DFT results

| formula | system | theory | average two-dimensional elastic modulus E2D [N/m] |
|---|---|---|---|
| P (phosphorus) | 2D slab | PBE+D3 | 53.04 |